DFT results

Within hybrid DFT (HSE06), chalcopyrite AgInSe2 (I-42d) (+1.5% biaxial strain in the (110) plane, other dimensions held) is found to have a lowest ω_opt(Γ) (< 0 if imaginary) of 33.84 cm^-1. ordered ZnS0.6Te0.4 (C2, monoclinic) was studied in hybrid DFT (HSE06), where its lowest ω_opt(Γ) (< 0 if imaginary) equals 75.18 cm^-1.